We ran GGA-PBEsol on MnNi3S4 (P-43m, cubic) (-2.25% isotropic strain within the (110) plane) and found that its wavenumber of the lowest-lying optical phonon at the Brillouin zone centre (negative if imaginary) is 116.2 cm-1. We ran GGA-PBEsol on Sr2NiCu (Amm2) and found that its wavenumber of the lowest-lying optical phonon at the Brillouin zone centre (negative if imaginary) is 91.99 cm-1, its electron-phonon coupling parameter is 0.192 and its electron mean free path at 300 K is 11.95 nm. We ran GGA-PBEsol on FePdP (P4/nmm, tetragonal) and found that its wavenumber of the lowest-lying optical phonon at the Brillouin zone centre (negative if imaginary) is 75.43 cm-1. When Ga2Al2As2PSb (P2, monoclinic) is calculated with SevenNet-l3i5 (machine-learned potential), the wavenumber of the lowest-lying optical phonon at the Brillouin zone centre (negative if imaginary) is 80.04 cm-1. When CaNi2AgZn2 (P-3m1, trigonal) is calculated with SevenNet-l3i5 (machine-learned potential), the wavenumber of the lowest-lying optical phonon at the Brillouin zone centre (negative if imaginary) is 68.42 cm-1. When Zn3Al2S5Se (R3) (-0.5% biaxial strain in the (0001) plane) is calculated with r²SCAN, the wavenumber of the lowest-lying optical phonon at the Brillouin zone centre (negative if imaginary) is 78.98 cm-1, the mean electronic dielectric constant ε∞ is 5.087, the long-wavelength index of refraction (isotropic average) is 2.256 and the refractive index difference ne − no is 0.018. When In7As3Sb4 (R3m, rhombohedral) is calculated with GGA-PBEsol, the wavenumber of the lowest-lying optical phonon at the Brillouin zone centre (negative if imaginary) is 20.67 cm-1, the isotropic average of the lattice thermal conductivity tensor at 300 K is 7.814 W/m·K, the κL (⊥ c, 300 K) is 8.242 W/m·K, the lattice thermal conductivity in the c direction at 300 K is 6.959 W/m·K and the average lattice thermal conductivity of the isotopically pure crystal at 300 K is 7.839 W/m·K. We ran r²SCAN on Ti2CrN (R-3m) (on the lattice of Zr2CrN) and found that its wavenumber of the lowest-lying optical phonon at the Brillouin zone centre (negative if imaginary) is 56.92 cm-1. We ran r²SCAN on SiGe (P3m1, trigonal) ((0001) plane strained biaxially by +4.5%, remaining dimensions unchanged) and found that its wavenumber of the lowest-lying optical phonon at the Brillouin zone centre (negative if imaginary) is 61.38 cm-1. We ran GGA-PBEsol on BaSrCdAs2 (Cmc2_1, orthorhombic) (-3% isotropic strain within the (001) plane) and found that its wavenumber of the lowest-lying optical phonon at the Brillouin zone centre (negative if imaginary) is 61.57 cm-1. When Sn3P4 (P-43m, cubic) is calculated with r²SCAN, the wavenumber of the lowest-lying optical phonon at the Brillouin zone centre (negative if imaginary) is 76.68 cm-1. When MoCo3Si4 (R3) is calculated with GGA-PBEsol, the wavenumber of the lowest-lying optical phonon at the Brillouin zone centre (negative if imaginary) is 147.5 cm-1. When Nb3Te2 (I4/mmm, tetragonal) ((001) plane strained biaxially by +2%, remaining dimensions unchanged) is calculated with r2SCAN+D3(BJ), the wavenumber of the lowest-lying optical phonon at the Brillouin zone centre (negative if imaginary) is 42.68 cm-1. We ran PET-OMAD-S (machine-learned potential) on Cs2GaCl5 (I4mm, tetragonal) and found that its wavenumber of the lowest-lying optical phonon at the Brillouin zone centre (negative if imaginary) is 36.76 cm-1. We ran PET-OMAD-S (machine-learned potential) on TaNb2RuN4 (Pmm2) and found that its wavenumber of the lowest-lying optical phonon at the Brillouin zone centre (negative if imaginary) is -204.9 cm-1. We ran GGA-PBEsol on NbIrRhPt (Pmmm, orthorhombic) and found that its wavenumber of the lowest-lying optical phonon at the Brillouin zone centre (negative if imaginary) is 117.5 cm-1, its electron-phonon coupling parameter is 0.333 and its electron mean free path at 300 K is 8.512 nm. We ran GFN1-xTB (tight binding) on Ga2Al2P3Sb (C2, monoclinic) (under 3 GPa pressure) and found that its wavenumber of the lowest-lying optical phonon at the Brillouin zone centre (negative if imaginary) is 63.55 cm-1. We ran GGA-PBEsol on Ba4Hf3ZrO12 (P4/mmm, tetragonal) and found that its wavenumber of the lowest-lying optical phonon at the Brillouin zone centre (negative if imaginary) is 53.63 cm-1, its mean electronic dielectric constant ε∞ is 4.804, its long-wavelength index of refraction (isotropic average) is 2.192 and its refractive index difference ne − no is 0.000. We ran GGA-PBEsol on nickel disilicide (Fm-3m, cubic) (+1.5% isotropic strain within the (110) plane) and found that its wavenumber of the lowest-lying optical phonon at the Brillouin zone centre (negative if imaginary) is 288.4 cm-1. When InGa5P5Sb (P3m1, trigonal) is calculated with r²SCAN (remark: doubtful), the wavenumber of the lowest-lying optical phonon at the Brillouin zone centre (negative if imaginary) is 37.08 cm-1. When Au2HgCl2Br2 (C2, monoclinic) (in the unit cell of Ag2HgCl2Br2) is calculated with GGA-PBEsol, the wavenumber of the lowest-lying optical phonon at the Brillouin zone centre (negative if imaginary) is -33.37 cm-1. We ran GGA-PBEsol on AuCrO2 (R-3m, rhombohedral) (in the unit cell of AuNiO2) and found that its wavenumber of the lowest-lying optical phonon at the Brillouin zone centre (negative if imaginary) is 110.8 cm-1. We ran HSE on TiPtNiZn (I-4m2, tetragonal) (-1.5% [100] uniaxial strain) and found that its wavenumber of the lowest-lying optical phonon at the Brillouin zone centre (negative if imaginary) is 140.3 cm-1. When SrCaO4 (C2) (-3% biaxial strain in the (001) plane) is calculated with PET-OMat-S (machine-learned potential), the wavenumber of the lowest-lying optical phonon at the Brillouin zone centre (negative if imaginary) is 125.3 cm-1, the isotropic average of the lattice thermal conductivity tensor at 300 K is 5.116 W/m·K and the average lattice thermal conductivity of the isotopically pure crystal at 300 K is 5.134 W/m·K.